Computed values

According to DFT (PBE), MgHg7O8 (space group P3m1) has a ΔHf of -0.46 eV/atom. According to DFT (PBE), rhombohedral AlBiO₃ has a ΔHf of -2.08 eV/atom. According to RPBE, Al₂CoRh (space group P4/mmm) has a ΔHf of -0.80 eV/atom. At the vdW-DF-cx level, Zr₂BaSrO₆ (space group Amm2) (remark: doubtful) shows a ΔHf of -3.58 eV/atom. According to rVV10, Ga4TeSeS2 (space group P3m1) has a ΔHf of -0.55 eV/atom. At the DFT (PBE) level, Hg₆PbTe₇ (space group R3m) shows a ΔHf of -0.16 eV/atom. According to PET-OMat-S (machine-learned potential), InAuYMg (space group F4̄3m) has a ΔHf of -0.58 eV/atom. According to DFT (PBEsol), Pt₃HfTe₈ (space group C2/m) (remark: doubtful: it includes the strain energy of another functional's geometry) has a ΔHf of -0.33 eV/atom. According to BLYP, Al₆Co₂RhRu₃ (space group Cmmm) (remark: doubtful: it includes the strain energy of another functional's geometry) has a ΔHf of -0.69 eV/atom. According to DFT (PBE), Cd4S3Se (space group P3m1) has a ΔHf of -0.63 eV/atom. According to DFT (PBEsol), MoTi (space group Cmmm) has a ΔHf of -0.09 eV/atom. At the DFT (r2SCAN) level, ScInO₃ (space group C2/m) shows a ΔHf of -2.79 eV/atom. According to DFT (PBE), CoPtCu (space group P3m1) (remark: not the ground state) has a ΔHf of 0.03 eV/atom. At the PET-OMat-S (machine-learned potential) level, Co₃Ti₃Ge₂Si (space group P6̄) shows a ΔHf of -0.66 eV/atom. At the DFT (PBEsol) level, SnCdLi₂ (space group Fm3̄m) shows a ΔHf of -0.35 eV/atom. At the DFT (r2SCAN) level, TiBiO₃ (space group R3̄c) shows a ΔHf of -2.17 eV/atom.